Task: estimate the r2SCAN meta-GGA result for tetragonal YThPd6 (P4/mmm, No. 123).
Answer: reflectivity for light of wavelength 450 nm 55 %, reflectivity for light of wavelength 550 nm 53 %, reflectivity for light of wavelength 633 nm 53 % and reflectivity for light of wavelength 650 nm 53 %

Task: estimate the r2SCAN meta-GGA result for Ti3RhPdIn3 (P-6).
Answer: principal component of the electric field gradient at the palladium site 3.19 ×10²¹ V/m², asymmetry parameter η of the Pd EFG tensor 0.00, absolute value of the nuclear quadrupole coupling constant of palladium 50.9 MHz, highest-frequency Pd NQR line 15.3 MHz, principal component of the electric field gradient at the indium site -8.94 ×10²¹ V/m² and asymmetry parameter η of the In EFG tensor 0.39

Task: estimate the r2SCAN+rVV10 result for monoclinic Hg3ReF6 (C2/m, No. 12).
Answer: μ_0M_s 0.14 T and spin polarization at EF 62 %

Q: What does r2SCAN meta-GGA give for Au4Ge (P4/nbm) (remark: elastically unstable)?
A: The elastic tensor component C11 is 174 GPa, the elastic tensor component C12 is 119 GPa, the elastic tensor component C13 is 99.4 GPa, the elastic tensor component C33 is 119 GPa, the elastic tensor component C44 is -18.6 GPa and the elastic tensor component C66 is 50.2 GPa.